* monoclinic Rb2NaTl3I6 [C2/m]: r2SCAN+rVV10 electric field gradient (EFG) V_zz at rubidium nuclei -0.46 ×10²¹ V/m², quadrupole asymmetry parameter for rubidium 0.78, magnitude of the Rb quadrupole coupling constant 1.49 MHz, Rb NQR frequency ν_NQR (highest line) 0.814 MHz, electric field gradient (EFG) V_zz at sodium nuclei 0.23 ×10²¹ V/m², quadrupole asymmetry parameter for sodium 0.48
* monoclinic NiAgSb4 [P21/c]: r2SCAN electric field gradient (EFG) V_zz at nickel nuclei -1.86 ×10²¹ V/m², quadrupole asymmetry parameter for nickel 0.40, magnitude of the Ni quadrupole coupling constant 7.28 MHz, Ni NQR frequency ν_NQR (highest line) 3.73 MHz, electric field gradient (EFG) V_zz at silver nuclei 1.63 ×10²¹ V/m², quadrupole asymmetry parameter for silver 0.27